* clean wurtzite ZnO(10-10) slab, ordered monolayer of the phosphonic acid C6H2F5O3P (R-PO(OH)2 → RPO3H* + H*, R = pentafluorophenyl, H* on a surface anion), packing density 2.39 molecules/nm², 2 per supercell: r2SCAN+rVV10 on rev-vdW-DF2 geometries (remark: this kind of calculation missed its lab check; such changes were mostly too negative; protons moved, so the layer isn't quite the equation's product) work function shift relative to the uncoated surface, from the vacuum potential step in the absence of band bending 1.01 eV
* a-InGaO (In:Ga = 1:5), O atom (of a hydroxyl; neighbours Ga at 1.86 Å (which has 5 O), In at 2.26 Å (6 O); H at 0.982 Å; 0.98 Å from the defect) at interstitial H (charge +1; as a hydroxyl; nearest metals Ga at 2.3 Å, Ga at 2.5 Å, Ga at 2.7 Å, In at 2.9 Å and In at 3.1 Å): HSE06 on r2SCAN geometries (remark: such values missed their lab check; a learned potential made the glass) ¹⁷O NMR quadrupolar coupling parameter C_Q -5.29 MHz, EFG asymmetry parameter η 0.88
* cubic CaF2, O(F) defect, net magnetization 0 μB (q = +1), 1 μB (q = 0): r2SCAN (remark: one vibration describes it poorly; such barriers missed their lab check, and real ones can be far lower) classical h⁺ capture barrier (CCD curve crossing, q_initial = 0) 0.62 eV
* Ta2N in P-31m, C trapped at a vacancy of N, the lowest of the inequivalent N sites, C next to 6 Ta: r2SCAN+rVV10 on rescaled r2SCAN geometries (remark: not checked against measurements; the lowest interstitial has a host atom off its site, which may take a high barrier to reach; in the undisturbed crystal it would dissolve less, bind to vacancies more strongly and perhaps move faster) vacancy trapping energy of interstitial carbon neglecting zero-point energy (positive when trapping is favorable) 2.25 eV, energy released when the vacancy captures an interstitial C atom (positive if exothermic, with r²SCAN zero-point correction) 2.25 eV
* gas-phase reaction MoH2Cp2 + Si(CH3)(OSiH3)3 → MoH2(CH3)Cp + Si(OSiH3)3(cyclo[CHCHCHCHCH]), second reactant: a molecular model of a methyl; surface modeled: a low-k organosilicate: r2SCAN-D4//ωB97X-D3(BJ) (remark: not checked against measurements) enthalpy of the singlet transition state for step 2 of 2 relative to the separated reactants at 298 K 283.8 kJ/mol
* reaction MoCp2* → Mo(cyclo[CCHCHCHCH])(Cp)* + H* on Mo/Si-terminated tetragonal MoSi2(110): harmonic transition-state theory on optB88-vdW//rev-vdW-DF2 (remark: the same calculation in rev-vdW-DF2 missed its lab check on barriers; an adsorbate's ring lies on the surface, and has nearly left its metal) log10(k_rev/s⁻¹) at 300 °C, per site at unit coverages 7.6
* bilayer of HfSSe (Se-Hf-S from the bottom) on HfSSe (S-Hf-Se from the bottom) sliding from AbC AbC to AbC BcA stacking, bottom-up stacking notation, uppercase anions: r2SCAN+rVV10 (remark: not checked against measurements) peak interlayer shear stress out of AbC AbC stacking 440 MPa
* clean amorphous Al2O3 surface, Cl atom (bonded to Ti, and to Al of the surface; one of 2 alike) of intact adsorbed TiCl4, adsorbed at a surface density of 0.90 × 10¹⁴ per cm²: PBEsol ΔSCF on r2SCAN+rVV10 geometries (remark: not checked against measurements; one small patch, and a learned potential made the glass; at best metastable, as a reacted form is lower) Cl 2p3/2 XPS chemical shift referenced to the Cl atom bonded to Ti in the free TiCl4 molecule -0.74 eV
* amorphous In-Ga-Zn-O (In:Ga:Zn = 2:1:3), O atom (bonded to 2 In, 1 Ga and 1 Zn; 3.82 Å from the defect) at interstitial H (charge +1; as a hydroxyl; nearest metals Zn at 2.4 Å, In at 2.7 Å, In at 2.7 Å, Zn at 2.9 Å and Zn at 3.0 Å): r2SCAN (remark: not checked against measurements; a learned potential made the glass; without the cell's charged background, about 0.2 eV higher per unit of positive charge; with the core hole its sign may differ) O 1s binding energy shift in the initial-state approximation, relative to the O mean in the pristine film 1.02 eV, initial-state O 1s core-level binding energy shift relative to the same atom in the defect-free structure 0.55 eV
* gaseous Ni(Me-amd)(HCOO), Me-amd: N,N'-dimethylacetamidinate: ωB97X-D3(BJ) (remark: spin-contaminated) dipole moment μ 3.42 D
* an O vacancy with added H near the interface of orthorhombic Hf0.5Zr0.5O2(100) on amorphous SiO2, 1.9 Å into the amorphous SiO2 from interface 1: r2SCAN (remark: one site in one model; the passivant doesn't stay bonded at the defect; a nearby site is lower; a lower state of another sort isn't counted; the same calculation in HSE06 missed its lab check) defect charge transition energy (+3/+1) above the valence band edge of orthorhombic Hf0.5Zr0.5O2 0.84 eV
* a 4-atom W cluster on bare monoclinic WO3(001), lowest form found, unreacted with the surface: HSE06+D3(BJ)//r2SCAN+rVV10 (remark: the same calculation in r2SCAN+rVV10 missed its lab check; may include a change of the surface itself; an atom lies within the surface; includes a change of depth between the clusters; rests on an intact structure that is metastable against reacting with the surface; the program warned about an electronic state) splitting energy into 2-atom + 2-atom adsorbed clusters 0.80 eV
* H-terminated Ge(111) (one H per surface Ge atom), band of the antisymmetric deformation of CH3 bonded to N (mixed with the umbrella of CH3 bonded to N; 12 modes per cell) at the reacting site after the step Ge-H* + Hf(NMe2)4 → Ge-Hf(NMe2)3* + HNMe2, cell covering 1.2 square nanometres: rev-vdW-DF2 (remark: the product may have lower forms) intensity-weighted mean harmonic frequency 1435 cm⁻¹
* wurtzite AlN in P63mc, Ti on Al's site next to Y on Al's site, in its lowest form at each charge: DD-r2SCAN (remark: not checked against measurements) lowest diagonal component of the elastic dipole tensor in its principal axes, for charge state +1 and a Fermi level at the valence band edge (positive if it swells the crystal) 20.1 eV, elastic dipole tensor, middle principal component, q = +1, EF at VBM, positive if the defect expands the lattice 20.3 eV, largest principal value of the elastic dipole tensor in charge state +1 with the Fermi level at the VBM (positive for lattice expansion) 21.7 eV
* InF3(01-12), ligand transfer F* + HBr → Br* + HF, which hands Br to a top In atom (originally bonded to 6 F), simulation cell with a 1.17 nm² cross-section parallel to the surface: RPBE//r2SCAN+rVV10 (remark: not checked against measurements) relative energy of the most stable bound configuration found, referenced to the separated reactants -1.08 eV, reaction energy from the most stable bound state found to the separated products 0.71 eV
* amorphous In-Ga-Zn-O (In:Ga:Zn = 2:3:1), In atom (with a share of the trapped electrons; neighbours O at 2.10, 2.13 and 2.16 Å; nearest metal Ga at 2.65 Å; 1.34 Å from the defect) at an O vacancy (charge 0; the missing O was bonded to 1 In and 2 Ga; nearest metals In at 1.3 Å, Ga at 1.8 Å, Ga at 2.4 Å, In at 3.3 Å and Zn at 3.5 Å): HSE06 ΔSCF on r2SCAN geometries (remark: not checked against measurements; a learned potential made the glass) In 3d XPS binding energy shift vs. the mean over In atoms in the defect-free film -0.07 eV
* cubic Y2O3 in Ia-3, Al on Y's site next to Zr on Y's site, charge 0, spin 1/2, on the Y site with 6 O at a mean 2.28 Å and the Y site with 6 O at a mean 2.28 Å, about C1 symmetry, nucleus: O with 1 Al at 1.83 Å and 3 Y at 2.40 to 2.46 Å, 2.42 Å from the atom with the most spin: DD-PBE0 on HSE06 geometries ¹⁷O Fermi contact term -21.4 MHz, ¹⁷O anisotropic HFCC A_aniso (A∥ = A_iso + 2A_aniso) -1.97 MHz, ¹⁷O quadrupolar coupling constant CQ -2.31 MHz, atomic spin population (Voronoi partitioning) 0.047 electrons
* Si(OSiH3)F2-OSiH3 + F⁻ in water, first intermediate of Si-O bond cleavage (cluster model of SiO2), 6 further explicit waters, etchant at 1 mol/L, associative path; at this point: adduct: B3LYP-D4/C-PCM Si–O(leaving group) distance 1.665 angstrom
* vacant O site near the boundary between HfO2 and GaN(0001), GaN(000-1)/a-HfO2, N face, interface 2, 3.9 Å into a-HfO2, site coordinated by 4 Hf: HISS (remark: one site in one model; the defect moves or rebonds away from this site; a lower structure may be missing; the same calculation in HSE06 missed its lab check) E(+2/0) − EV, with EV of GaN 3.93 eV
* wurtzite BeO, C(Be) defect, charge state -2, off-site C (interstitial–vacancy-like), free-carrier scattering neglected, defect concentration 1×10²⁰ cm⁻³, directionally averaged: HSE06 (partly with r2SCAN force constants) + T-matrix and Boltzmann transport (remark: the same calculation in r2SCAN missed its lab check on dopants that give free carriers) lattice thermal conductivity at room temperature with defect scattering from the mass difference only 371 W/(m·K)
* monolayer SiSe (SnS type), zero-polarization structure, full cell relaxation: LDA (remark: not checked against measurements; the gap closes away from the polar form, so it's sensitive to the k-mesh; the gap closes, so it's sensitive to the k-mesh) relative energy E_rel with the polar configuration as reference 36.90 meV per 4-atom cell
* β-Si3N4 (0001) surface without adsorbates, surface N atom (bonded to 2 Si, and to Ge of the adsorbate; 0.3 Å below the adsorbate-free surface's top heavy atom) beside reacted GeH4 (split into GeH3 (on N and Si) and H (on Si)), adsorbed at a surface density of 0.67 × 10¹⁴ per cm²: r2SCAN ΔSCF on r2SCAN+rVV10 geometries (remark: its lab check passed, but had no case like this; the surface is metastable, as it has a lower form; other products may be lower) N 1s core-level binding energy (CLBE, from the surface's pre-adsorption vacuum level, aligned to one measured peak) 403.47 eV, N 1s core-level shift with respect to the substrate line 0.84 eV, initial-state contribution to the substrate-referenced nitrogen 1s binding-energy shift 0.88 eV, ΔBE_final(N 1s) vs. substrate peak -0.04 eV
* normal Si-Si bond close to the SiO2/Si0.25Ge0.75(001) interface, with the Si0.25Ge0.75 relaxed, 0.7 Å into the Si0.25Ge0.75 from interface 2, total charge 0, reaction: Si-Si + H2O → Si-OH + H-Si: HISS (remark: one path at one site in one model; the bonds that change differ from those named; not checked against measurements) ETS relative to neutral site + H2O(g) 2.23 eV, FS energy referenced to the separated reactants, neutral site and gas-phase H2O 0.49 eV
* pristine GaAs(001) c(4×4)β, reaction Te(C2H5)2(g) → TeC2H5* + C2H5* (dissociative adsorption) at the two atoms of one dimer (bare As and bare As), dimer at the centre of its block, simulation cell of 1.28 nm²: transition-state theory on r2SCAN+rVV10 (remark: this method missed its lab check on barriers) log10[k(400 °C)/s⁻¹], starting from the adsorbed state 2.2, log10[k(550 °C)/s⁻¹], starting from the adsorbed state 4.7, log10[k(700 °C)/s⁻¹], starting from the adsorbed state 6.4